Ca2ZnMoO6 [R3], at T = 300 K; DFT (r2SCAN); phonon frequency below which 50% of the heat is carried 69 cm^-1; phonon frequency below which 90% of the heat is carried 185 cm^-1
La4MnSi3O13 [P63], at T = 600 K; r²SCAN+U; phonon frequency below which 50% of the heat is carried 53 cm^-1; phonon frequency below which 90% of the heat is carried 298 cm^-1
AgMn2InSe4 [I-42m], at T = 300 K; r²SCAN+rVV10; phonon frequency below which 50% of the heat is carried 25 cm^-1; phonon frequency below which 90% of the heat is carried 93 cm^-1
NiTi3V2(PO4)6 [R3], at T = 300 K; r²SCAN+U; phonon frequency below which 50% of the heat is carried 60 cm^-1; phonon frequency below which 90% of the heat is carried 166 cm^-1
AgGaSiS4 [I-4], at T = 600 K; DFT (r2SCAN); phonon frequency below which 50% of the heat is carried 29 cm^-1; phonon frequency below which 90% of the heat is carried 102 cm^-1
Cs3Ta(O2)4 [I-42m], at T = 300 K; DFT (r2SCAN); phonon frequency below which 50% of the heat is carried 31 cm^-1; phonon frequency below which 90% of the heat is carried 81 cm^-1
Bi3Se4 [R-3m], at T = 300 K; r²SCAN+rVV10; phonon frequency below which 50% of the heat is carried 29 cm^-1; phonon frequency below which 90% of the heat is carried 89 cm^-1
alpha-La2S3, at T = 600 K; r²SCAN+rVV10; phonon frequency below which 50% of the heat is carried 52 cm^-1; phonon frequency below which 90% of the heat is carried 127 cm^-1
CuMnHfSe4 [Imma], at T = 300 K; DFT (r2SCAN); phonon frequency below which 50% of the heat is carried 31 cm^-1; phonon frequency below which 90% of the heat is carried 82 cm^-1
o-SiP2 [Pbam], at T = 300 K; r²SCAN+rVV10; phonon frequency below which 50% of the heat is carried 94 cm^-1; phonon frequency below which 90% of the heat is carried 195 cm^-1
X2 phase Y2SiO5, at T = 300 K; DFT (r2SCAN); phonon frequency below which 50% of the heat is carried 58 cm^-1; phonon frequency below which 90% of the heat is carried 172 cm^-1
BaDyCuTe3 [Cmcm], at T = 300 K; r²SCAN+rVV10; phonon frequency below which 50% of the heat is carried 34 cm^-1; phonon frequency below which 90% of the heat is carried 89 cm^-1
FeGaRuO6 [P-31c], at T = 300 K; r²SCAN+U; phonon frequency below which 50% of the heat is carried 70 cm^-1; phonon frequency below which 90% of the heat is carried 175 cm^-1
La2AlCrO6 [C2/m], at 300 K; r²SCAN+U; phonon frequency below which 50% of the heat is carried 82 cm^-1; phonon frequency below which 90% of the heat is carried 372 cm^-1
Sm4Si2O7S3 [I41/amd], at 600 K; DFT (r2SCAN); phonon frequency below which 50% of the heat is carried 49 cm^-1; phonon frequency below which 90% of the heat is carried 245 cm^-1
CaY4Si3O13 [P63], at T = 300 K; DFT (r2SCAN); phonon frequency below which 50% of the heat is carried 75 cm^-1; phonon frequency below which 90% of the heat is carried 306 cm^-1